Q: What does r²SCAN give for Hg2LiBSe4 in I-4 (remark: doubtful)?
A: The ε_s is 17.

Q: What does r²SCAN give for LuSeF in P-6m2?
A: The ε_s is 18.

Q: What does r²SCAN+D4 give for Mg2SiTe4 in I-42m?
A: The ε_s is 8.

Task: estimate the r²SCAN+D3(BJ)-ATM result for AuCsO2 in Cmcm.
Answer: ε_s 6